First-principles data

monoclinic Hf₀.₅Zr₀.₅O₂, space group P21/c, doped with gallium (12.5% of cation sites) and containing 3.12% compensating oxygen vacancies, polar-phase (111) in-plane lattice, ε_∥ = 0%, this phase in its lowest-energy epitaxial orientation, single quasirandom Hf₁₄Zr₁₄Ga₄O₆₂ supercell by DFT-LDA (remark: not checked against measurements; the monoclinic phase is strongly distorted) -> ΔE relative to the polar Pca2_1 film 32.8 meV per formula unit
Ba-doped tetragonal (P42/nmc) Hf₀.₅Zr₀.₅O₂ with Ba on 3.12% of cation sites and compensating vacancies on 1.56% of O sites, polar-phase (001) in-plane lattice, ε_∥ = +3%, this phase in its lowest-energy epitaxial orientation, single quasirandom Zr₁₆Hf₁₅BaO₆₃ supercell by DFT-LDA (remark: the same calculation in r2SCAN+rVV10 missed its lab check; the tetragonal cell is distorted, and is tetragonal only on average) -> ΔE relative to the polar Pca2_1 film 49.7 meV per formula unit
polar orthorhombic (Pca21) ZrO2, clamped to the polar phase's (101) plane at +3% biaxial strain, in its own lowest orientation by r2SCAN meta-GGA (remark: not checked against measurements) -> ΔE relative to the polar Pca2_1 film 0.0 meV per formula unit
monoclinic Hf₀.₅Zr₀.₅O₂, space group P21/c, doped with calcium (6.25% of cation sites) and containing 3.12% compensating oxygen vacancies, polar-phase (111) in-plane lattice, ε_∥ = +2%, this phase in its lowest-energy epitaxial orientation, single quasirandom Hf₁₅Zr₁₅Ca₂O₆₂ supercell by r2SCAN meta-GGA (remark: not checked against measurements) -> ΔE relative to the polar Pca2_1 film -6.7 meV per formula unit
Ba-doped tetragonal (P42/nmc) Hf₀.₅Zr₀.₅O₂ with Ba on 6.25% of cation sites and compensating vacancies on 3.12% of O sites, polar-phase (111) in-plane lattice, ε_∥ = 0%, this phase in its lowest-energy epitaxial orientation, single quasirandom Hf₁₅Zr₁₅Ba₂O₆₂ supercell by DFT-LDA (remark: the same calculation in r2SCAN+rVV10 missed its lab check; the tetragonal cell is distorted, and is tetragonal only on average) -> ΔE relative to the polar Pca2_1 film -9.0 meV per formula unit
antipolar orthorhombic (Pbca) HfO₂ doped with 6.25 cat.% Sc, charge-compensated by oxygen vacancies on 1.56% of the O sites, polar-phase (001) in-plane lattice, ε_∥ = +1%, this phase in its lowest-energy epitaxial orientation, single quasirandom Hf₃₀Sc₂O₆₃ supercell by HSE06 on r2SCAN+rVV10 geometries (remark: not checked against measurements) -> ΔE relative to the polar Pca2_1 film -10.4 meV per formula unit
La-doped tetragonal (P42/nmc) HfO₂ with La on 6.25% of cation sites and compensating vacancies on 1.56% of O sites, polar-phase (001) in-plane lattice, ε_∥ = -2%, this phase in its lowest-energy epitaxial orientation, single quasirandom Hf₃₀La₂O₆₃ supercell by HSE06 on r2SCAN+rVV10 geometries (remark: the same calculation in r2SCAN+rVV10 missed its lab check; the tetragonal cell is distorted, and is tetragonal only on average) -> ΔE relative to the polar Pca2_1 film 19.2 meV per formula unit
antipolar orthorhombic (Pbca) Hf0.5Zr0.5O2, clamped to the polar phase's (101) plane at +3% biaxial strain, in its own lowest orientation, one quasi-random Hf16Zr16O64 cell by DFT (PBEsol) (remark: not checked against measurements) -> ΔE relative to the polar Pca2_1 film -5.1 meV per formula unit